Q: What does ωB97X-D3(BJ) give for the gas-phase ligand exchange Al(CH3)2Cl + AlH3 → AlH(CH3)Cl + AlH2(CH3)?
A: The length of the first reactant's aluminum–carbon bond undergoing reaction is 1.94 Å, the Mayer bond order in reactant 1 of the Al–C bond involved in the reaction is 1.10, the atomic charge of Al in the first reactant from Hirshfeld population analysis is 0.58 e, the length of the reacting Al–H bond in the second reactant is 1.59 Å, the Mayer bond index for the Al-H bond that reacts in the second reactant is 0.95 and the net atomic charge of Al in the second reactant from Hirshfeld analysis is 0.49 e.

Q: What does ωB97X-D3(BJ) give for gaseous AlMe3(py)⁻ (doublet, anion of: trimethyl(pyridine)aluminium)?
A: The distance from central Al to ligand C is 2.005 Å, the Al–N distance is 1.930 Å, the smallest C–Al–C bond angle is 111 °, the maximum C-Al-C angle is 112 ° and the ∠C–Al–N is 107 °.

Task: estimate the ωB97X-D3(BJ) result for the gas-phase AlH(CH3)2···SiH2I2 adduct formed prior to ligand exchange to AlH(CH3)I and SiH2ICH3 (singlet state).
Answer: Al–C distance (bond broken in the reaction) 1.96 Å, Mayer bond order of the reaction's scissile Al–C bond 1.07, Si–I distance (bond broken in the reaction) 2.44 Å, Mayer bond order of the reaction's scissile Si–I bond 1.06, distance between the Al and I atoms that become bonded in the reaction 2.88 Å and MBO of the Al–I bond that forms in the reaction 0.29

Q: What does PBE0-D3(BJ) give for gaseous AlMe2(OH)?
A: The d(Al-C), centre to ligand is 1.945 Å, the d(Al-O), centre to ligand is 1.705 Å, the intrinsic atomic orbital charge on the central Al is 1.29 e and the Bader charge of the central Al atom is 2.36 e.